DFT results

Formula	Case	Functional	Remark	Molecular adsorption energy (negative if bound) [eV]
amorphous HfO2 with 6.7 OH per 100 Å² of surface	tetrakis(tert-butoxo)hafnium adsorbed, in-plane cell area 2.39 nm²	optB88-vdW//r²SCAN+rVV10	not checked against measurements; one patch of a glass that a learned potential made	-2.44
amorphous Al2O3 with no terminating surface groups	MoCl5 adsorbed, in-plane cell area 1.11 nm²	r²SCAN+rVV10	one patch of a glass that a learned potential made; the adsorbed molecule has a nearly broken bond	-2.86
bare W(110)	tetrakis(tert-butoxo)hafnium adsorbed on a full inhibitor layer of butanal (bound by butanal → C4H7O* + ½ H2; 4.0 per nm²), 1.48 nm² cell	rev-vdW-DF2//r²SCAN+rVV10	not checked against measurements	-0.60
OH-covered Cu2O(100) (5.6 bridging OH per nm²), a model for native Cu oxide	butanethiol adsorbed, in-plane cell area 1.43 nm²	rev-vdW-DF2//r²SCAN+rVV10	not checked against measurements	-0.67
Mo(110) (clean surface)	MoO2Cl2 adsorbed on a full inhibitor layer of bis(dimethylamino)dimethylsilane (bound by SiMe2(NMe2)2 → SiC6H17N2* + ½ H2; 2.0 per nm²), in-plane cell area 1.54 nm²	r²SCAN+rVV10	not checked against measurements; the adsorbed precursor is ionized, so this holds only at about one per cell	-1.45
amorphous SiO2 with 4.1 OH per 100 Å² of surface	tetrakis(dimethylamido)hafnium adsorbed on a full inhibitor layer of dichlorodimethylsilane (bound by SiMe2Cl2 + H* → SiC2H6Cl* + HCl; 2.8 per nm²), less one molecule per cell,, in-plane cell area 1.45 nm²	optB88-vdW//r²SCAN+rVV10	not checked against measurements; one patch of a glass that a learned potential made; the slab has a lower form	-1.09
bare Cu(111)	bis(ethylcyclopentadienyl)ruthenium adsorbed on a full inhibitor layer of pyridine (bound by pyridine → C5H4N* + ½ H2; 4.7 per nm²), 1.48 nm² cell	rev-vdW-DF2//r²SCAN+rVV10	not checked against measurements	-0.53
Ru(0001) (clean surface)	MoCl5 adsorbed on a full inhibitor layer of 3-hexyne (bound by hexyne → C6H9* + ½ H2; 3.2 per nm²), less one molecule per cell,, in-plane cell area 1.57 nm²	rev-vdW-DF2//r²SCAN+rVV10	not checked against measurements; its electronic state is in doubt	-2.14
bare TiN(100) surface	MoO2Br2 adsorbed on a full inhibitor layer of acetylacetone (enol) (bound by Hacac → C5H7O2* + ½ H2; 3.4 per nm²), in-plane cell area 1.78 nm²	r²SCAN+rVV10	not checked against measurements; its electronic state is in doubt; the adsorbed precursor is ionized, so this holds only at about one per cell	-1.16
β-Si3N4(0001) with 6.0 OH and 6.0 NH per nm²	MoCl5 adsorbed on a full inhibitor layer of (dimethylamino)trimethylsilane (bound by SiMe3(NMe2) + H* → SiC3H9* + C2H7N; 2.0 per nm²), 1.50 nm² cell	rev-vdW-DF2//r²SCAN+rVV10	not checked against measurements; the slab has a lower form	-0.36
hydroxylated monoclinic ZrO2(-111) with 4.5 bridging OH nm⁻²	MoO2Cl2 adsorbed on a full inhibitor layer of trimethoxy(propyl)silane (bound by Si(nPr)(OMe)3 + H* → SiC5H13O2* + CH4O; 2.3 per nm²), in-plane cell area 1.33 nm²	HSE06-D3(BJ)//r²SCAN+rVV10	not checked against measurements; includes a rearrangement of the surface	-0.50